The (012) surface of RhIrSb (Pnma) was studied in r2SCAN meta-GGA, where its surface energy equals 1.28 J/m2.

The (10-17) facet of AlRhO3 (R-3, #148) was studied in r2SCAN meta-GGA, where its surface energy equals 2.00 J/m2.

Within r2SCAN meta-GGA, the (21-31) facet of Hf10Ge7 (P-31m, #162) is found to have a surface energy of 1.95 J/m2.

The (1 1 0) facet of Fe2NiAl3 (Pmmm, #47) was studied in r2SCAN meta-GGA, where its surface energy equals 1.88 J/m2.

The (0 0 1) facet of Be2BPN4 (Pc, #7) was studied in r2SCAN meta-GGA (remark: may be polar), where its surface energy equals 3.02 J/m2.

The (01-18) surface of CuSiAsS (R3m) was studied in r2SCAN meta-GGA (remark: may be polar), where its surface energy equals 0.70 J/m2.

The (211) surface of Fe4B (P-421c) was studied in r2SCAN meta-GGA, where its surface energy equals 2.35 J/m2.

Within r2SCAN meta-GGA, the (1 1 0) facet of LiMgMnIn14As16 (C2, #5) is found to have a surface energy of 0.58 J/m2.

The (2 1 2) facet of Cr2NbO3 (P4/mmm, #123) was studied in r2SCAN meta-GGA, where its surface energy equals 1.72 J/m2.

Within r2SCAN meta-GGA, the (201) surface of Sc15VRu8OsPt7 (Cm) is found to have a surface energy of 2.02 J/m2.

Within r2SCAN+rVV10, the (1 1 1) facet of NdAgCl4 (P4/nbm, #125) is found to have a surface energy of 0.38 J/m2.

The (1 0 0) facet of Cu3Pt2Ta2O12 (Pn-3, #201) was studied in r2SCAN+U, where its surface energy equals 1.45 J/m2.

Within r2SCAN meta-GGA, the (0 1 0) facet of Cs2SnTe3 (C2/m, #12) is found to have a surface energy of 0.10 J/m2.

Within r2SCAN meta-GGA, the (1 0 0) facet of Ca7Mg16BeF48 (Pm, #6) is found to have a surface energy of 0.60 J/m2.

Within r2SCAN meta-GGA, the (10-10) facet of PbMgAl2Mo3O11 (P63mc, #186) (remark: may be polar) is found to have a surface energy of 1.71 J/m2.

The (0001) facet of Y2CuAl3 (P63/mmc, #194) was studied in r2SCAN meta-GGA, where its surface energy equals 1.47 J/m2.

Within r2SCAN meta-GGA, the (0 0 1) facet of KHf4Nb2N9 (Cmcm, #63) (remark: may be polar) is found to have a surface energy of 0.71 J/m2.

Within r2SCAN meta-GGA, the (331) surface of Mn2CrAl (Fm-3m) is found to have a surface energy of 1.76 J/m2.

The (10-10) facet of Nd3Y2Ge3 (P63/mcm, #193) was studied in r2SCAN meta-GGA, where its surface energy equals 1.07 J/m2.

The (11-21) facet of Hf3TaWSi3N (P6322, #182) was studied in r2SCAN meta-GGA, where its surface energy equals 2.43 J/m2.

Within r2SCAN+rVV10, the (10-13) facet of ordered GaTe0.5Se0.5 (P63mc, #186) (remark: may be polar) is found to have a surface energy of 0.64 J/m2.

The (010) surface of Hf3NiPt2 (C2/c) (no spin) was studied in r2SCAN meta-GGA, where its surface energy equals 1.81 J/m2.

The (1 1 2) facet of Zn9In14Te6Se24 (C2, #5) was studied in r2SCAN+rVV10 (remark: perhaps lowered by a distortion), where its surface energy equals 0.57 J/m2.

Within r2SCAN meta-GGA, the (0 0 1) facet of K2W2O7 (Cmce, #64) is found to have a surface energy of 0.29 J/m2.

Within r2SCAN meta-GGA, the (1 0 1) facet of LiSiBO4 (I-4, #82) (remark: may be polar) is found to have a surface energy of 1.26 J/m2.

The (1 0 0) facet of half-Heusler ScAuSn (F-43m, #216) was studied in r2SCAN meta-GGA (remark: may be polar), where its surface energy equals 1.52 J/m2.

Within r2SCAN meta-GGA, the (0 3 1) facet of La2Pd6Si (Immm, #71) is found to have a surface energy of 1.25 J/m2.

The (1 0 0) facet of Cu2ZnSiS4 (P21/m, #11) was studied in r2SCAN+rVV10, where its surface energy equals 0.29 J/m2.

The (1 1 -2) facet of Mg3Ru(SO4)4 (C2/m, #12) was studied in r2SCAN meta-GGA, where its surface energy equals 0.88 J/m2.

The (411) surface of Zn15GeTe16 (I-43m) was studied in r2SCAN+rVV10 (remark: may be polar), where its surface energy equals 0.66 J/m2.

Within r2SCAN meta-GGA, the (100) surface of Li3Ag2AuGa4Al2O12 (Cmcm) is found to have a surface energy of 1.40 J/m2.

The (010) surface of MgHg10TcSe4S8 (P1) was studied in r2SCAN+rVV10, where its surface energy equals 0.31 J/m2.